First-principles data

r2SCAN+rVV10 predicts that LaAuTeS (space group Pbcm) has a field gradient Vzz (Au) of 31.8 ×10²¹ V/m² and a field gradient's asymmetry (Au) of 0.32.
r2SCAN+U gives tetragonal Mn1 O4 Ru1 (space group I4$_{1}$md) a field gradient Vzz (Mn) of 2.63 ×10²¹ V/m², a field gradient's asymmetry (Mn) of 0.96, a quadrupole coupling size (Mn) of 21.0 MHz, a highest NQR line (Mn) of 5.58 MHz, a field gradient Vzz (Ru) of 13.0 ×10²¹ V/m² and a field gradient's asymmetry (Ru) of 0.38.
DFT (r2SCAN) gives orthorhombic B1 Fe1 N1 O1 (space group Pmc2$_{1}$) a field gradient Vzz (O) of -9.48 ×10²¹ V/m², a field gradient's asymmetry (O) of 0.66, a quadrupole coupling size (O) of 5.87 MHz, a highest NQR line (O) of 1.64 MHz, a field gradient Vzz (N) of -1.19 ×10²¹ V/m² and a field gradient's asymmetry (N) of 0.17.
DFT (r2SCAN) gives rhombohedral Au2 Ba1 Zn1 (space group R-3m) a field gradient Vzz (Au) of 23.1 ×10²¹ V/m² and a field gradient's asymmetry (Au) of 0.00.
DFT (r2SCAN) predicts that tetragonal Au1 Nb7 (space group P4/mmm) has a field gradient Vzz (Au) of 17.9 ×10²¹ V/m², a field gradient's asymmetry (Au) of 0.00, a quadrupole coupling size (Au) of 237 MHz and a highest NQR line (Au) of 119 MHz.
DFT (r2SCAN) predicts that hexagonal Al1 Au1 Mg2 (space group P6$_{3}$/mmc) has a field gradient Vzz (Au) of 8.50 ×10²¹ V/m² and a field gradient's asymmetry (Au) of 0.00.
DFT (r2SCAN) predicts that tetragonal Au3 Hf2 Pt1 (space group P4mm) has a field gradient Vzz (Pt) of -14.8 ×10²¹ V/m² and a field gradient's asymmetry (Pt) of 0.00.
DFT (r2SCAN) predicts that Sr3PtAu (space group P21/c) has a field gradient Vzz (Pt) of -16.4 ×10²¹ V/m², a field gradient's asymmetry (Pt) of 0.49, a field gradient Vzz (Au) of -11.5 ×10²¹ V/m², a field gradient's asymmetry (Au) of 0.45, a quadrupole coupling size (Au) of 153 MHz and a highest NQR line (Au) of 78.8 MHz.
DFT (r2SCAN) gives Sc2IrGa5 (space group I4/mmm) a field gradient Vzz (Ir) of 3.34 ×10²¹ V/m² and a field gradient's asymmetry (Ir) of 0.00.
DFT (r2SCAN) gives hexagonal Au1 Ga3 Ge2 Sr3 (space group P-62m) a field gradient Vzz (Au) of -5.53 ×10²¹ V/m² and a field gradient's asymmetry (Au) of 0.00.
DFT (r2SCAN) gives hexagonal Ca1 Ga2 Pt3 (space group P6/mmm) a field gradient Vzz (Pt) of -11.4 ×10²¹ V/m² and a field gradient's asymmetry (Pt) of 0.55.
DFT (r2SCAN) predicts that Mg4Rh2PdAu (space group R-3m) has a field gradient Vzz (Au) of 1.03 ×10²¹ V/m², a field gradient's asymmetry (Au) of 0.00, a quadrupole coupling size (Au) of 13.6 MHz and a highest NQR line (Au) of 6.81 MHz.
DFT (r2SCAN) gives tetragonal Au1 Nb2 (space group I4/mmm) a field gradient Vzz (Au) of -21.7 ×10²¹ V/m² and a field gradient's asymmetry (Au) of 0.00.
DFT (r2SCAN) predicts that monoclinic Ga8 Ir2 Mn1 (space group C2/m) has a field gradient Vzz (Ir) of 12.9 ×10²¹ V/m² and a field gradient's asymmetry (Ir) of 0.66.
DFT (r2SCAN) predicts that monoclinic Au1 Ga2 Zn5 (space group Cm) has a field gradient Vzz (Au) of 25.5 ×10²¹ V/m², a field gradient's asymmetry (Au) of 0.27, a quadrupole coupling size (Au) of 337 MHz and a highest NQR line (Au) of 171 MHz.
DFT (r2SCAN) gives LiNbO3-type lithium osmate (space group R3c) a field gradient Vzz (Os) of 1.59 ×10²¹ V/m² and a field gradient's asymmetry (Os) of 0.00.
DFT (r2SCAN) predicts that Ni8Pt2Si (space group C2/m) has a field gradient Vzz (Pt) of -4.19 ×10²¹ V/m² and a field gradient's asymmetry (Pt) of 0.97.
DFT (r2SCAN) gives hexagonal Au1 Bi2 Sc6 (space group P-62m) a field gradient Vzz (Au) of 8.50 ×10²¹ V/m², a field gradient's asymmetry (Au) of 0.00, a quadrupole coupling size (Au) of 112 MHz, a highest NQR line (Au) of 56.2 MHz and a field gradient Vzz (Bi) of 0.72 ×10²¹ V/m².
DFT (r2SCAN) predicts that tetragonal Cd2 In2 Li2 Pt1 Rh1 (space group P-4m2) has a field gradient Vzz (Pt) of 0.98 ×10²¹ V/m² and a field gradient's asymmetry (Pt) of 0.00.
r2SCAN+rVV10 gives Ag2HgCl6 (space group P21/c) a field gradient Vzz (Ag) of -6.93 ×10²¹ V/m², a field gradient's asymmetry (Ag) of 0.12, a field gradient Vzz (Hg) of 31.5 ×10²¹ V/m², a field gradient's asymmetry (Hg) of 0.22, a quadrupole coupling size (Hg) of 295 MHz and a highest NQR line (Hg) of 149 MHz.
DFT (r2SCAN) gives tetragonal Ag2 Au1 S4 Sn1 (space group I-42m) a field gradient Vzz (Au) of 6.99 ×10²¹ V/m², a field gradient's asymmetry (Au) of 0.00, a quadrupole coupling size (Au) of 92.5 MHz and a highest NQR line (Au) of 46.2 MHz.
DFT (r2SCAN) predicts that orthorhombic Ga1 Pt1 Yb1 (space group Pnma) has a field gradient Vzz (Pt) of 23.3 ×10²¹ V/m² and a field gradient's asymmetry (Pt) of 0.20.
DFT (r2SCAN) predicts that trigonal F6 Hg1 Ir1 Tl1 (space group P-31c) has a field gradient Vzz (Ir) of -6.19 ×10²¹ V/m², a field gradient's asymmetry (Ir) of 0.00, a quadrupole coupling size (Ir) of 122 MHz and a highest NQR line (Ir) of 61.1 MHz.
r2SCAN+rVV10 gives monoclinic Ba2 Ni2 Zn1 (space group C2/m) a field gradient Vzz (Ba) of -7.27 ×10²¹ V/m², a field gradient's asymmetry (Ba) of 0.48, a quadrupole coupling size (Ba) of 41.5 MHz, a highest NQR line (Ba) of 21.5 MHz, a field gradient Vzz (Ni) of 4.94 ×10²¹ V/m² and a field gradient's asymmetry (Ni) of 0.02.